Computed values

Calculations on Hf2CN4 [P-3m1] with RPA@r2SCAN yield a formation energy of -1.12 eV/atom.
Calculations on ordered Sn0.25Ge0.75Te [Pm-3m] with SCAN+rVV10 yield a formation energy of -0.06 eV/atom.
Calculations on Ti3Cu4 [I4/mmm] (+2% biaxial strain in the (001) plane, other dimensions held) with DFT-HSE06 yield a calculated band gap of 0.00 eV.
With DFT-r2SCAN, we obtain for VNbC2 [P-6m2] (cell parameters taken from TaNbC2) a density of states within about 0.2 eV of the Fermi level of 0.639 states/eV per atom, a mean Fermi velocity of 4.071 10⁵ m/s, a Drude plasma energy (mean over directions) of 4.879 eV, a Drude plasma energy (in the basal plane) of 4.238 eV, a Drude plasma energy (along c) of 5.957 eV and a resistivity times mean free path, ρλ (mean over directions) of 9.286 10⁻¹⁶ Ω m².